Simulation summary

- gaseous SiH3Cl, name: chlorosilane: ωB97M-V//ωB97X-D3(BJ) (remark: the ion is at best metastable) Si 3p share of the extra electron's orbital in the relaxed anion 53 %, Cl 3p share of the extra electron's orbital in the relaxed anion 19 %, Si 3s share of the extra electron's orbital in the relaxed anion 14 %, H 1s share of the extra electron's orbital in the relaxed anion 9 %, root-mean-square radius of the extra electron's orbital in the relaxed anion 2.0 Å
- isolated neutral Ne–Ga atom pair, lowest-energy electronic solution found: scalar-relativistic r²SCAN highest occupied orbital energy (2.8 Å apart) -3.14 eV
- CO₂/a-InGaZnO₄, clean amorphous surface, coverage 0.86 × 10¹⁴ cm⁻², molecular state: r²SCAN+rVV10 (remark: one small patch, and a learned potential made the glass; a bond of the surface opens) net Bader charge on the adsorbate -0.17 e, vacuum level shift on adsorption 0.19 eV
- an isolated pair of neutral Li and Tl atoms, lowest electronic state found, relative to the separate atoms: scalar-relativistic Hartree-Fock (remark: not checked against measurements; lacks spin-orbit coupling, which matters here) interaction energy (0.7 Å apart) 152.5 eV, interaction energy (0.8 Å apart) 97.77 eV, interaction energy (0.9 Å apart) 63.35 eV, interaction energy (1 Å apart) 41.68 eV, interaction energy (1.1 Å apart) 28.00 eV, interaction energy (1.2 Å apart) 19.20 eV
- gas-phase dissociative ionization e⁻ + PhNO2 → C6H4NO2 (SMILES O=[N+]([O-])c1[c]cccc1) + H⁺ + 2 e⁻, parent molecule: nitrobenzene: PBE0-D3(BJ)//ωB97X-D3(BJ) thermochemical threshold energy at 0 K 18.41 eV
- decomposition of adsorbed AlH(CH₃)Cl to adsorbed AlHCl and adsorbed CH₃ on Al/Ni-terminated NiAl(110): harmonic transition-state theory on optB88-vdW//rev-vdW-DF2 (remark: the same calculation in rev-vdW-DF2 missed its lab check on barriers) log10 of the forward rate constant in s⁻¹ (200 °C) 3.9, log10 of the forward rate constant in s⁻¹ (300 °C) 5.3, log10 of the forward rate constant in s⁻¹ (400 °C) 6.3, log10 of the backward rate constant in s⁻¹ (300 °C, per site at unit coverages) 12.3, log10 of the reaction probability per collision from the gas (300 °C) 0.0
- TiN(001)/a-Al₂O₃/TiN(001) MIM structure with 5.2 added oxygen atoms per nm², O atom (bonded to 1 H at 1.00 Å and 3 Al at 1.91 to 2.09 Å; bonded to the added H; 3.5 Å into the amorphous Al2O3 from the electrode's outer plane) at interstitial H (2.5 Å into the amorphous Al2O3 from the electrode's outer plane) in a stack: r²SCAN ΔSCF (remark: atoms' shifts narrowly missed their lab check; one small model of the interface; the stack has a lower, rebuilt form; the shift's zero is unsure by a few tenths of an eV) core-level O 1s binding-energy shift (relative to the mean line 3 to 5.5 Å from the metal in the amorphous Al2O3 without the defect) 1.13 eV
- a-InGaZnO (In:Ga:Zn = 5:1:3), Zn atom (bonded to 4 O; to 5 O without the defect; 2.50 Å from the defect) at an O vacancy (charge +2; the missing O was bonded to 2 In and 2 Zn; nearest metals In at 2.4 Å, Zn at 2.5 Å, Zn at 2.5 Å, In at 2.7 Å and Zn at 3.0 Å): HSE06 on r²SCAN geometries (remark: such values missed their lab check; a learned potential made the glass) quadrupole coupling C_Q of ⁶⁷Zn 37.8 MHz
- Ir self-diffusion along the Σ5 (001) twist grain boundary in fcc Ir: DFT (PBEsol) (remark: the same calculation in r2SCAN missed its lab check) formation energy of the Ir vacancy 1.38 eV
- gas-phase reaction SiHMe3 → SiMe2 + CH4: ωB97M-V//PBE0-D3(BJ) reaction enthalpy at 298 K 217.6 kJ/mol, Gibbs energy of reaction at 298 K and 1 bar 171 kJ/mol, Gibbs energy of reaction at 500 K and 1 bar 140 kJ/mol, Gibbs energy of reaction at 700 K and 1 bar 110 kJ/mol
- CHCHCHC + O → CCHCHC + OH reaction with all species adsorbed on Mo(110): harmonic transition-state theory on optB88-vdW//rev-vdW-DF2 (remark: the same calculation in rev-vdW-DF2 missed its lab check on barriers) log10 of the forward rate constant in s⁻¹ (200 °C, per site at unit coverages) -0.7, log10 of the forward rate constant in s⁻¹ (300 °C, per site at unit coverages) 1.7, log10 of the forward rate constant in s⁻¹ (400 °C, per site at unit coverages) 3.4, log10 of the backward rate constant in s⁻¹ (300 °C, per site at unit coverages) 8.7
- a-SiO₂ with an OH site density of 4.1 sites/nm², Mo(CO)6 adsorbed on a full inhibitor layer of CF3COOH (bound by CF3COOH + OH* → C2O2F3* + H2O; 3.4 per nm²), in-plane cell area 1.45 nm²: transition-state theory on rev-vdW-DF2//r²SCAN+rVV10 (remark: not checked against measurements; one patch of a glass that a learned potential made; the slab has a lower form; with estimated vibrations) log10 of the rate constant of molecular desorption in s⁻¹ (150 °C) 12.5
- one Pd atom on unsupported 1T-PtSe₂ monolayer with one missing Pt atom: HSE06+rVV10 on r²SCAN+rVV10 geometries (remark: the same calculation in r2SCAN+rVV10 missed its lab check; may not be converged; the highest hop lies on one face, not in the crossing) energy relative to the free atom (at the transition state for passing through) -2.05 eV, energy relative to an adatom on the pristine sheet (at the transition state for passing through) 0.15 eV
- Pt₇Cu [Fm3̄m]: RPBE (remark: not checked against measurements) product ρλ of resistivity and mean free path (constant mean free path) 5.11 ×10⁻¹⁶ Ω m²
- reaction RuH2(PF3)4(g) + O3(g) → Ru(s) + 4 PF3(g) + O2(g) + H2O(g): r²SCAN+rVV10//rev-vdW-DF2 (remark: this method missed its lab check, putting depositions too far uphill) electronic reaction energy -1.10 eV, reaction free energy with each gas at 1 bar (200 °C) -4.19 eV, reaction free energy with each gas at 1 bar (300 °C) -4.81 eV, reaction free energy with each gas at 1 bar (400 °C) -5.41 eV
- a-InGaZnO (In:Ga:Zn = 2:1:2), In atom (bonded to 5 O; 3.00 Å from the defect) at interstitial H (charge -1; as H on metal; nearest metals In at 1.8 Å, Zn at 1.8 Å, In at 3.0 Å, Zn at 3.1 Å and Zn at 3.2 Å): r2SCAN meta-GGA (remark: not checked against measurements; a learned potential made the glass; usually not the lowest form at this charge; without the cell's charged background, about 0.2 eV higher per unit of positive charge; with the core hole its sign may differ) initial-state In 1s binding-energy shift (relative to its element's mean in the defect-free film) 0.32 eV, initial-state In 1s binding-energy shift (relative to the same atom without the defect) 0.12 eV
- anatase TiO2 with 1 Ga for Ti and 1 interstitial H in 8 formula units, lowest arrangement found, stress-free, space group P1, the ideal anatase cell's axes a ≤ b, single domain at 0 K and fixed strain: r²SCAN+rVV10 with PBEsol's Born charges and ε∞ (remark: this method missed its lab check) mean static permittivity 42.2, static permittivity along a 49.4, static permittivity along b 53.6, static permittivity along c 23.7
- α-aluminium oxide [R3̄c], Mg–C complex (MgAl–CAl), charge 0, C1 symmetry, local vibrational mode: the 2nd highest of 3: r2SCAN meta-GGA share of the mode's kinetic energy (on the defect's C) 0.74, share of the mode's kinetic energy (on an O 1.30 Å from the defect's C) 0.11, share of the mode's kinetic energy (on an O 1.31 Å from the defect's C) 0.09, share of the mode's kinetic energy (on an O 1.27 Å from the defect's C) 0.02, angle of the motion from the c axis (for the defect's C) 90 degrees
- reaction Rh(EtCp)(cod)* → Rh(cyclo[CH2CH2CHCHCH2CHCHCH])(EtCp)* + H* on Rh(111), cod: 1,5-cyclooctadiene: optB88-vdW//rev-vdW-DF2 (remark: the same calculation in rev-vdW-DF2 missed its lab check) activation barrier from the adsorbed reactant 0.65 eV, energy of the transition state relative to the gas-phase reactant -0.97 eV
- Si dangling bond (backed by three O) with added H near the interface of SiO2 on Si(001) (model 2), 2.6 Å into the a-SiO₂ from interface 1: HISS (remark: one site in one model; its depth differs with its charge; a lower structure may be missing; the same calculation in HSE06 missed its lab check) binding energy (positive if bound) relative to a free H atom (Fermi level at the VBM of Si) 4.26 eV
- zinc-blende Si₀.₅Ge₀.₅, vacancy–B complex (VSi–BGe), an ordered alloy, charge 0, spin 1/2, about Cs symmetry, nucleus: Si with 4 Ge at 2.40 to 2.41 Å, 6.06 Å from the atom with the most spin: r²SCAN on HSE06 geometries net spin on the atom (in its Voronoi cell) 0.015 electrons
- CH₃NCNCH₃* → CH₃NCNCH₂* + H* on the Si-terminated CoSi₂(111) surface: RPBE//rev-vdW-DF2 (remark: not checked against measurements) reaction energy (each species adsorbed separately) 0.90 eV
- O at an interstitial site in amorphous In-Ga-Zn oxide (In:Ga:Zn = 3:2:1 at. ratio), at a site where it rests at charge 0 as a peroxide ion, with O bonded to In at 2.13 Å, In at 2.27 Å, and O bonded to In at 2.23 Å, In at 2.25 Å, In at 2.34 Å, Fermi level at the conduction band minimum, against ½O2: HISS (remark: a learned potential made the glass; not checked against measurements, and a related check on crystals missed; one site in one model) formation energy (charge 0) 1.04 eV, formation energy (charge -2) -1.83 eV
- free-standing (001) slab of polar orthorhombic (Pca21) HfO₂ with 2 cation layers, c is the polar axis, F⁻ adsorption on the positive side and F-for-O substitution on the negative side, each at 1 per 26 Å², sides assigned from the as-cleaved polarization: r²SCAN+rVV10 (remark: not checked against measurements; the film left that phase as it relaxed, and what it became depends on the search; the k-mesh can miss a band edge) ionisation energy (polarization's positive face) 8.93 eV, ionisation energy (polarization's negative face) 7.94 eV, electron affinity (polarization's positive face) 4.44 eV, electron affinity (polarization's negative face) 3.45 eV, theoretical band gap (counting any surface states) 4.49 eV